DFT results

monoclinic LiLuZnWO₆ (space group P2₁) / r²SCANh / cell volume per atom 10.9 Å^3/atom
tetragonal Mn₂IrO₆ (space group P4₂/mnm) / r²SCAN+U / cell volume per atom 10.0 Å^3/atom
hexagonal YNiAs (space group P6₃/mmc) / DFT (r2SCAN) / cell volume per atom 18.1 Å^3/atom
monoclinic Y₂Sc₃Ni₃ (space group P2₁/c) / DFT (r2SCAN) / cell volume per atom 20.1 Å^3/atom
tetragonal NiScSe (space group P4/nmm) / r²SCAN+rVV10 / cell volume per atom 18.0 Å^3/atom
orthorhombic LaNbS₄ (space group Fmm2) / r²SCAN+rVV10 / cell volume per atom 23.9 Å^3/atom
hexagonal Ga₃AlN₄ (space group P6₃mc) / hybrid DFT (HSE06) / cell volume per atom 11.1 Å^3/atom
orthorhombic WReCo₂ (space group Amm2) / DFT (r2SCAN) / cell volume per atom 13.2 Å^3/atom